First-principles data

| Compound | Space group | Method | Permittivity at 633 nm (ε1) | Permittivity at 633 nm (ε2) |
|---|---|---|---|---|
| hexagonal HgSe | P63/m, #176 | r2SCAN+rVV10 | 8.0 | 3.4 |
| Ba2NiIr3Sn4 | P-4m2 | r²SCAN | -4.2 | 16 |
| monoclinic Ti4C2O | C2/m, #12 | r²SCAN | 0.03 | 19 |
| cubic HfRhPdAl | F-43m, #216 | r²SCAN | 1.1 | 8.6 |
| tetragonal BaAu2GaAl | P4/nmm, #129 | r²SCAN | -16 | 18 |
| cubic Sc2Ir | Fd-3m, #227 | r²SCAN | 5.9 | 25 |
| tetragonal CrFe4Rh5 | P4/mmm, #123 | r²SCAN | 5.4 | 34 |
| tetragonal Sc5NiAu4 | P4/mmm, #123 | r²SCAN | -2.2 | 6.0 |
| hexagonal LiErGe | P-62m, #189 | r²SCAN | 12 | 23 |
| tetragonal Cu2MnSb | P4/mmm, #123 | r²SCAN | 1.4 | 23 |
| orthorhombic Mg2Cu5Ga4 | Fmmm, #69 | r²SCAN | -17 | 24 |
| tetragonal Hf5Ni2Ir | I4/mcm, #140 | r²SCAN | -0.35 | 21 |
| orthorhombic YZr2Pb | Cmcm, #63 | r²SCAN | 4.3 | 20 |
| Ba2NiPd3Sn4 | P-4m2 | r²SCAN | -6.9 | 11 |
| orthorhombic Y2NiGe6 | Cmmm, #65 | r²SCAN | -2.4 | 23 |
| Ca2RuIr3Ge4 | P-4m2 | r²SCAN | -2.3 | 19 |
| tetragonal Ta4Mn5Al | P4/mmm, #123 | r²SCAN | 8.9 | 30 |
| LaY3 | P63/mmc | r²SCAN | -1.3 | 20 |
| LaHfRh2 | Cmcm | r²SCAN | -0.82 | 18 |
| orthorhombic Sr2NiAgSn4 | Amm2, #38 | r²SCAN | 3.3 | 13 |
| tetragonal AgGa2Sn2 | P4/mbm, #127 | r²SCAN | -32 | 28 |
| Pt2AsO6 | P42/mnm | r²SCAN | 0.53 | 7.7 |
| monoclinic Ca3Zn4Sn2 | C2/m, #12 | r²SCAN | -5.7 | 26 |
| cubic ZrMnRuRh | F-43m, #216 | r²SCAN | 1.5 | 26 |